Calculated properties

* unsupported 6-cation-layer ZrO2 (001) slab cleaved from the tetragonal P42/nmc phase, Miller indices referred to a 3.6 × 3.6 × 5.2 Å cell, under -1.5% biaxial strain, clean surfaces: one-shot HSE06 on r2SCAN+rVV10 orbitals and geometries (remark: not checked against measurements; the k-mesh can miss a band edge) electron affinity (from the bulk band edge, mean of both faces) 2.94 eV
* a free-standing (111) film of 2 cation layers cut from monoclinic (P21/c) HfO2, bare: r2SCAN+rVV10 (remark: not checked against measurements; the k-mesh can miss a band edge) electron affinity (from the bulk band edge, mean of both faces) 2.79 eV
* a free-standing (100) film of 6 cation layers cut from rutile (P42/mnm) TiO2, at -2% biaxial strain, bare: HSE06 on r2SCAN+rVV10 geometries (remark: not checked against measurements; the k-mesh can miss a band edge) electron affinity (from the bulk band edge, mean of both faces) 5.15 eV
* a free-standing (110) film of 8 cation layers cut from zinc blende (F-43m) ZnO, indexed on a 4.5 × 4.5 × 4.5 Å cell, bare: r2SCAN+rVV10 (remark: not checked against measurements; the k-mesh can miss a band edge) electron affinity (from the bulk band edge, mean of both faces) 5.15 eV
* polar o-phase (Pca21) Hf0.5Zr0.5O2 (011) film with 8 layers of metal ions and vacuum on both sides, polar axis c, Hf and Zr in alternate planes, at +1.5% biaxial strain, with 1 × (OH⁻ added on the positive face and H⁺ added on the negative face) per 39 Å² cell: one-shot HSE06 on r2SCAN+rVV10 orbitals and geometries (remark: not checked against measurements; sensitive to the arrangement of H; the k-mesh can miss a band edge) electron affinity (from the bulk band edge, polarization's positive face) 2.35 eV, electron affinity (from the bulk band edge, polarization's negative face) 0.90 eV
* unsupported (01-12) slab of corundum-type α-Al2O3 (space group R-3c) containing 8 cation layers, top and bottom surfaces each with 1 NH3 added per 24 Å², Miller indices of the 4.8 × 4.8 × 13.0 Å cell: r2SCAN+rVV10 (remark: not checked against measurements; sensitive to the arrangement of H; the k-mesh can miss a band edge) electron affinity (from the bulk band edge, mean of both faces) -2.45 eV
* free-standing rs-AlN(100) (bulk space group Fm-3m, thickness of 6 cation layers), adsorbate-free: r2SCAN+rVV10 (remark: not checked against measurements; the k-mesh can miss a band edge) electron affinity (from the bulk band edge, mean of both faces) -0.72 eV
* self-standing CeO2(110) film of 4 cationic layers derived from the bulk Fm-3m fluorite structure, adsorbate-free: one-shot HSE06 on r2SCAN+rVV10 orbitals and geometries (remark: not checked against measurements; one-shot gaps come out too wide in this compound; the k-mesh can miss a band edge) electron affinity (from the bulk band edge, mean of both faces) 1.64 eV
* (001) slab in vacuum with 5 cation layers cleaved from bulk α-PbO2-type SnO2 (space group Pbcn), indexing cell: 4.7 × 5.7 × 5.2 Å, adsorbates: none: one-shot HSE06 on r2SCAN+rVV10 orbitals and geometries (remark: not checked against measurements; a one-shot gap may be too wide; the k-mesh can miss a band edge) electron affinity (from the bulk band edge, mean of both faces) 5.92 eV
* free-standing (001) nanosheet of β-Ga2O3 (C2/m) containing 6 layers of cations, indexed on a 12.2 × 3.0 × 5.8 Å cell, 2×1 cell, with 2 × (O replaced by NH) on each face per 37 Å² cell: one-shot HSE06 on r2SCAN+rVV10 orbitals and geometries (remark: not checked against measurements; sensitive to the arrangement of H; the k-mesh can miss a band edge) electron affinity (from the bulk band edge, mean of both faces) 4.08 eV